hexagonal Nb2Cr3Si (P63/mmc), neutral Nb vacancy, pure-element reservoirs, 36-atom supercell | r2SCAN | defect formation enthalpy ΔHf 4.91 eV
trigonal ordered TiMoS0.5Se3.5 (P3m1), neutral Ti vacancy (site 2 of 2), pure-element reservoirs, 36-atom supercell | PET-OMAD-S (machine-learned potential) (remark: doubtful: it includes the strain energy of another functional's geometry) | defect formation enthalpy ΔHf 4.19 eV
orthorhombic ordered Hf0.75Ti0.25Bi (Pmmn), neutral Bi-on-Ti antisite, pure-element reservoirs, 32-atom supercell | r2SCAN+D3(BJ)-ATM (remark: doubtful: it includes the strain energy of another functional's geometry) | defect formation enthalpy ΔHf 1.72 eV
orthorhombic Zr3Pd3Zn2Al (Amm2), neutral Zr vacancy (site 2 of 2), pure-element reservoirs, 27-atom supercell | PET-OMAD-S (machine-learned potential) | defect formation enthalpy ΔHf 3.05 eV
monoclinic Ag2HgGeS2Se2 (C2), neutral Se-on-S antisite, pure-element reservoirs, 32-atom supercell | r2SCAN | defect formation enthalpy ΔHf 0.15 eV
orthorhombic Fe6PdNi5 (Cmmm), neutral Fe vacancy (next to 4 Fe, 6 Ni and 2 Pd), pure-element reservoirs, 36-atom supercell | r2SCAN+rVV10 | defect formation enthalpy ΔHf 1.83 eV
trigonal ordered Ba0.5Ca0.5AuSb (P-3m1), neutral Au vacancy, pure-element reservoirs, 24-atom supercell | rMS-RPBEl (remark: doubtful: it includes the strain energy of another functional's geometry) | defect formation enthalpy ΔHf 0.96 eV
Ni3Ge (P63/mmc), neutral Ni vacancy, 24-atom cell, Ni-rich | MACE-MPA-0 (machine-learned potential) | defect formation enthalpy ΔHf 0.83 eV
trigonal Ti2SnPtS8 (P3m1), neutral Pt-on-Ti antisite (site 1 of 2), pure-element reservoirs, 36-atom supercell | r2SCAN+rVV10 | defect formation enthalpy ΔHf 3.73 eV
tetragonal Zr3RuFe2 (P4/mmm), neutral Zr vacancy (14-fold site), pure-element reservoirs, 24-atom supercell | r2SCAN (remark: doubtful) | defect formation enthalpy ΔHf 3.75 eV
GaAl3N3Sb, neutral Sb vacancy in a sheet, pure-element reservoirs, 32-atom supercell | PET-OMAD-S (machine-learned potential) | defect formation enthalpy ΔHf 0.38 eV
monoclinic ZrVO4 (P2/c), neutral Cu interstitial, pure-element reservoirs, 24-atom supercell | PBEsol | defect formation enthalpy ΔHf 3.30 eV
Cu3Au-type MnPd3, neutral Pd-on-Mn antisite, 32-site supercell, μ_Mn at the Mn-rich limit | r2SCAN | defect formation enthalpy ΔHf 1.82 eV
tetragonal K2Ca2SbBi (P4mm), neutral Sb-on-Bi antisite, pure-element reservoirs, 24-atom supercell | r2SCAN | defect formation enthalpy ΔHf -0.33 eV
monoclinic ordered CdS0.75Te0.25 (Pm), neutral Cd vacancy (site 2 of 4), pure-element reservoirs, 32-atom supercell | TM (remark: doubtful: it includes the strain energy of another functional's geometry) | defect formation enthalpy ΔHf 3.38 eV
Ag4Al5 (C2/m), neutral Al vacancy (next to 6 Ag and 6 Al), 27-atom cell, Ag-rich | PBEsol | defect formation enthalpy ΔHf 0.49 eV